compound & space group & case & functional & remark & result & measured \\
\hline
Ni3GeSi2 & - & (001) surface slab, about 8 Å thick ({101} on the underlying tetragonal axes) & HSE12s & - & calculated band gap 0.00 eV & - \\
(001)-oriented CoAl surface & P2_13 & 4.5 Å film & DFT (LDA) & - & density of states within about 0.2 eV of the Fermi level 0.686 states/eV per atom & - \\
ZrRhAs & P31m & - & r2SCAN+rVV10 & doubtful: the average over energy may be far from the value at the Fermi level itself, and can even change the other way & density of states within about 0.4 eV of the Fermi level 0.502 states/eV per atom & - \\
ordered Mg0.5Zn0.5O & Pmmn & - & DD-RSH-CAM & - & calculated band gap 5.74 eV & Mg0.5Zn0.5O (alloy): band gap = 4.5 eV (film, metastable solid solution) \\
FeRhCo2 & I-4m2 & (100) surface, 3.6 Å film & r2SCAN+rVV10 & - & density of states within about 0.2 eV of the Fermi level 0.623 states/eV per atom; spin polarisation near the Fermi level -53.98 %; largest spin moment on one atom 3.360 μB & - \\
ZrTiN & Pmmn & C substituting for N, 1 in 8 & SevenNet-l3i5 (machine-learned potential) & - & substitution energy 1.93 eV & - \\
KLiRhF6 & P312 & neutral vacant fluorine site, 27-atom cell & DFT-r2SCAN & - & mean outward shift of the defect site's first shell of neighbours 0.180 Å; largest shift of a host atom 0.409 Å & - \\
HgZn2S3 & P2_1 & - & r2SCAN+D3(BJ) & - & hole mass (harmonic mean over directions) 0.445 m_e & - \\
Ga3Al3AsSb5 & Pm & neutral antimony-on-aluminum antisite (next to 1 As and 3 Sb), 24-atom cell, from the pure elements & PET-MAD-S 1.6 (machine-learned potential) & - & formation energy 1.96 eV & - \\
AgCu3 & P4/mmm & neutral vacant copper site (next to 4 Ag and 8 Cu), 32-atom cell & SOGGA & - & density of states within about 0.4 eV of the Fermi level 0.292 states/eV per atom & - \\
Ti2F3I3 & Amm2 & - & r2SCAN+D3(BJ) & doubtful & lattice constant b 9.868 Å & - \\
LiAlH4 & I4_1/a & - & DFT-r2SCAN & - & formation energy -0.19 eV/atom & LiAlH4 (P21/c): formation enthalpy = -0.2009 eV/atom (298.15 K) \\
PtAuAl4 & P4/mmm & aluminum-site cadmium, 1 in 16 & DFT-r2SCAN & - & lattice constant a 4.225 Å; lattice constant c 6.022 Å; mean distance from the doped site to its 10 nearest neighbours 2.887 Å; change in volume per atom 1.699 % & - \\
SiSTe & P-1 & silicon-site lead, 1 in 12 & rev-vdW-DF2 & - & mean distance from the doped site to its 2 nearest neighbours 2.791 Å; change in volume per atom 1.631 % & - \\
Sc2FeSiSn & C2/m & neutral silicon self-interstitial, 30-atom cell & DFT (LDA) & - & density of states within about 0.4 eV of the Fermi level 0.671 states/eV per atom & - \\
AgBiSBr2 & Cmcm & P substituting for S, 1 in 6 & r2SCAN+D3(BJ) & doubtful & substitution energy 1.51 eV & - \\
Ni2Cu & I41/amd & (001) surface, 5.2 Å film & DFT-PBEsol & - & work function 5.00 eV & - \\
Hf2ZrNi2Si3 & C2/m & Ga substituting for Si (next to 1 Hf, 3 Ni, 1 Si and 4 Zr), 8.33% Ga & DFT-r2SCAN & - & lattice constant a 9.815 Å; lattice constant b 3.852 Å; lattice constant c 12.96 Å; mean distance from the doped site to its 9 nearest neighbours 2.660 Å; change in volume per atom 0.610 % & - \\
AcScTeO6 & P312 & - & DFT-HSE06 & - & calculated widest gap near the Fermi level 4.758 eV; calculated gap between filled and empty levels 4.758 eV & - \\
Mg4CuGa & C2/c & - & SevenNet-0 (machine-learned potential) & - & formation energy -0.10 eV/atom & - \\
ordered Hf0.5Ti0.5SeTe & P3m1 & tellurium-site antimony (site 1 of 4), 1 in 12 & vdW-DF-cx & doubtful: it includes the strain energy of another functional's geometry & substitution energy 1.24 eV & - \\
HfZrPt2AlBi & I-4 & - & DFT-PBEsol & - & hole mass (harmonic mean over directions) 0.622 m_e; energy of mixing from Zr2Pt2AlBi and Hf2Pt2AlBi in the I-42d structure -0.379 meV/atom & - \\
MgZn4O5 & R3m & N substituting for O (site 4 of 5), 20% N & DFT-HSE06 & - & calculated widest gap near the Fermi level 0.775 eV; calculated gap between filled and empty levels 0.000 eV & Zn0.8Mg0.2O (alloy, wurtzite, P63mc): optical gap = 3.75 eV (film, 300 K, nominal composition, Mg fraction 0.1725 by EDX, Tauc plot of absorption) \\
ordered IrAl0.5Ga0.5O4 & Imm2 & - & MACE-MPA-0 (machine-learned potential) & - & transverse speed of sound in a polycrystal 3.040 km/s; elastic Debye temperature 464.6 K & - \\